Task: estimate the DFT-r2SCAN result for H diffusion along the (11-23)[1-100] symmetric tilt grain boundary in hcp Ru (remark: this method missed its lab check).
Answer: segregation energy relative to the most stable site in bulk Ru (negative = favourable) -0.20 eV

Task: estimate the RPBE result for Ge diffusion along the coincident-site Ru(0001)/TiN(111) heterointerface (Ti-terminated TiN) (matched at 16:13 surface cells, rotated by 13.9°, TiN strained by 0.3% and 0.3%) (remark: the same calculation in r2SCAN missed its lab check; an idealized interface).
Answer: segregation energy relative to the most stable site in bulk Ru (negative = favourable) -0.63 eV

Task: estimate the RPBE result for Ta diffusion along the coincidence interface of Ru(0001) with Ta-terminated WC-type TaN(0001) (matched at 16:13 surface cells, rotated by 13.9°, TaN strained by 2.2% and 2.2%) (remark: the same calculation in r2SCAN missed its lab check; an idealized interface; metastable, as the host can rebuild around the defect).
Answer: segregation energy relative to the most stable site in bulk Ru (negative = favourable) -0.20 eV